Simulation summary

* La2BrCl2 (C2/m): HSE06 calculated smallest valence-to-conduction band separation at the same k-point 0.95 eV
* NaV2O5F (I212121): HSE06 calculated smallest valence-to-conduction band separation at the same k-point 3.15 eV
* LaAuCdAs2 (P3m1): HSE06 calculated smallest valence-to-conduction band separation at the same k-point 0.60 eV
* Li3TlHg2Te4 (P-3m1): HSE06 calculated smallest valence-to-conduction band separation at the same k-point 0.61 eV